According to rMS-RPBEl, Mg$_{2}$NiGa$_{3}$ (Pmm2) (on the lattice of Mg2PdGa3) has a DOS near E$_{F}$ (about ±0.2 eV) of 0.365 states/eV per atom.

According to r²SCAN+SOC, PrInSe$_{2}$ (Amm2) has a DOS near E$_{F}$ (about ±0.2 eV) of 0.709 states/eV per atom, a highest spin moment of any atom of 1.985 Bohr magnetons and a largest magnitude of the atomic orbital moment μ$_{L}$ of 0.456 Bohr magnetons.

At the optB86b-vdW level, BaMgCu$_{2}$P$_{2}$ (P$\bar{3}$m1) (+0.5% biaxial strain in the (11-20) plane) shows a DOS near E$_{F}$ (about ±0.2 eV) of 0.118 states/eV per atom.

At the vdW-DF-cx level, AuMgCu2 (P4/mmm) shows a DOS near E$_{F}$ (about ±0.2 eV) of 0.309 states/eV per atom and a mean Fermi speed of 9.864 10⁵ m/s.

According to DFT-HSE06, Lu$_{2}$Mn$_{3}$NiSi$_{4}$ (C222) has a DOS near E$_{F}$ (about ±0.2 eV) of 0.334 states/eV per atom, a near-E$_{F}$ spin polarization of -38.19 % and a highest spin moment of any atom of 4.029 Bohr magnetons.

According to DFT-HSE06, CaLaZn$_{2}$As$_{2}$ (P$\bar{3}$m1) (remark: doubtful: the average over energy may be far from the value at the Fermi level itself, and can even change the other way) has a DOS near E$_{F}$ (about ±0.2 eV) of 0.409 states/eV per atom.

According to LDA (VWN), NbCo$_{2}$Cu (P4/mmm) has a DOS near E$_{F}$ (about ±0.2 eV) of 0.211 states/eV per atom and a mean Fermi speed of 4.052 10⁵ m/s.

At the HSE03 level, Cu$_{3}$Zn$_{2}$Al (Cmmm) (on the lattice of Au3Zn2Al) shows a DOS near E$_{F}$ (about ±0.2 eV) of 0.189 states/eV per atom.

At the DFT-HSE06 level, Pd$_{3}$In (Pm$\bar{3}$m) (+1.5% biaxial strain in the (111) plane, other dimensions held) (remark: doubtful: the k-mesh, or the interpolation on it, may be too coarse) shows a DOS near E$_{F}$ (about ±0.2 eV) of 0.480 states/eV per atom.

At the DFT-HSE06 level, Y$_{3}$NiCu$_{2}$Al$_{3}$ (P$\bar{6}$2m) shows a DOS near E$_{F}$ (about ±0.2 eV) of 0.585 states/eV per atom.

At the DFT (LDA) level, La$_{2}$YO$_{3}$ (P$\bar{3}$m1) shows a DOS near E$_{F}$ (about ±0.2 eV) of 0.442 states/eV per atom.

At the MS2 level, Al5N2Sb3 (Imm2) shows a DOS near E$_{F}$ (about ±0.2 eV) of 0.164 states/eV per atom.

At the DFT-r2SCAN level, ordered Zr$_{0.5}$Ti$_{1.5}$N (Amm2) shows a DOS near E$_{F}$ (about ±0.2 eV) of 0.465 states/eV per atom.

According to DFT-r2SCAN, SrNiLiGa (R3m) has a DOS near E$_{F}$ (about ±0.2 eV) of 0.636 states/eV per atom and a mean Fermi speed of 4.156 10⁵ m/s.

According to DFT-HSE06, Nb$_{3}$IrRu$_{2}$ (P4/mmm) has a DOS near E$_{F}$ (about ±0.2 eV) of 0.576 states/eV per atom, a Voigt–Reuss–Hill shear modulus of 88.16 GPa, an E$_{VRH}$ of 237.9 GPa, an elastic constant C$_{11}$ of 419.6 GPa, an elastic constant C$_{12}$ of 173.2 GPa and an elastic constant C$_{13}$ of 188.0 GPa.

According to DFT (LDA), Cu3Ag3Al2 (P-62m) (on the lattice of Au3Ag3Al2) has a DOS near E$_{F}$ (about ±0.2 eV) of 0.263 states/eV per atom.

At the DFT-r2SCAN level, TiVGe$_{2}$Si$_{2}$ (F222) shows a DOS near E$_{F}$ (about ±0.2 eV) of 0.328 states/eV per atom, a direction-averaged Drude plasma frequency of 3.851 eV and a (ρλ)_avg over directions of 19.83 10⁻¹⁶ Ω m².

According to SCAN, TaAgCu$_{2}$ (I4/mmm) (on the lattice of TaRuCu2) has a DOS near E$_{F}$ (about ±0.2 eV) of 0.705 states/eV per atom and a mean Fermi speed of 3.465 10⁵ m/s.

According to vdW-DF-cx, ordered Hf$_{0.5}$Ti$_{1.5}$Zn (P4mm) (on the lattice of HfTi3Cu2) has a DOS near E$_{F}$ (about ±0.2 eV) of 0.956 states/eV per atom.

At the LAK level, SrAgLaIn (P4mm) shows a DOS near E$_{F}$ (about ±0.2 eV) of 0.730 states/eV per atom.

At the r²SCAN+SOC level, EuMn$_{2}$As$_{2}$ (P$\bar{3}$m1) (remark: not the ground state) shows a DOS near E$_{F}$ (about ±0.2 eV) of 0.988 states/eV per atom, a highest spin moment of any atom of 6.394 Bohr magnetons and a largest magnitude of the atomic orbital moment μ$_{L}$ of 0.340 Bohr magnetons.

According to r²SCAN-L, ordered Hf$_{0.5}$Ti$_{0.5}$SeTe (P3m1) (+1% biaxial strain in the (0001) plane) has a DOS near E$_{F}$ (about ±0.2 eV) of 0.276 states/eV per atom.

According to DFT-PBEsol, Y$_{2}$PtAu (P4/mmm) (remark: doubtful) has a DOS near E$_{F}$ (about ±0.2 eV) of 0.724 states/eV per atom and a mean Fermi speed of 5.216 10⁵ m/s.

According to HSE03, TiMo2Sn (Ama2) has a DOS near E$_{F}$ (about ±0.2 eV) of 0.349 states/eV per atom.

At the DFT-HSE06 level, Rh3Si (I4/mcm) shows a DOS near E$_{F}$ (about ±0.2 eV) of 0.589 states/eV per atom.

According to HSEsol, Ag4Cu2Ga (I4/mmm) has a DOS near E$_{F}$ (about ±0.2 eV) of 0.223 states/eV per atom.

According to DFT-r2SCAN, BaCd$_{2}$AuZn (I4mm) (on the lattice of BaMg2AuZn) has a DOS near E$_{F}$ (about ±0.2 eV) of 0.585 states/eV per atom, a direction-averaged Drude plasma frequency of 5.145 eV, an ab-plane unscreened plasma frequency of 5.234 eV, a free-carrier plasma energy in the c direction of 4.961 eV, a (ρλ)_avg over directions of 13.03 10⁻¹⁶ Ω m² and an in-plane ρλ product of 12.06 10⁻¹⁶ Ω m².

According to AM05, NbNi3 (Pmmn) has a DOS near E$_{F}$ (about ±0.2 eV) of 0.659 states/eV per atom.

According to LDA (VWN), ZnLaYAl (F$\bar{4}$3m) has a DOS near E$_{F}$ (about ±0.2 eV) of 0.902 states/eV per atom and a mean Fermi speed of 2.732 10⁵ m/s.

According to DFT-HSE06, Pt$_{2}$Ni$_{2}$CuRu$_{3}$ (Fmmm) has a DOS near E$_{F}$ (about ±0.2 eV) of 0.755 states/eV per atom.

At the DFT-PBEsol level, Ir$_{3}$Ga$_{2}$Al (P4/mmm) (-0.75% biaxial strain in the (001) plane) (remark: doubtful: the average over energy may be far from the value at the Fermi level itself, and can even change the other way) shows a DOS near E$_{F}$ (about ±0.2 eV) of 0.359 states/eV per atom.

At the r²SCAN+SOC level, MnCo$_{2}$Pt (P4/mmm) shows a DOS near E$_{F}$ (about ±0.2 eV) of 0.587 states/eV per atom, a highest spin moment of any atom of 3.795 Bohr magnetons and a largest magnitude of the atomic orbital moment μ$_{L}$ of 0.071 Bohr magnetons.